Formula, Symmetry, System, Method, Substitution energy [eV]
Nb5Te4, "I4/m, No. 87", "N_Te defect, 1 in 12", GGA-PBEsol, 0.42
trirutile magnesium tantalate, -, "Pt_Mg defect, 1 in 4", SG4, 7.00
Ag2SiTe3, Cm, "Pb substituting for Ag, 1 in 12", GGA-PBEsol, 0.43
Li3AlGa2O6, "C2/m, No. 12", "Zn_Li defect (site 2 of 2), 1 in 12", r²SCAN, 5.03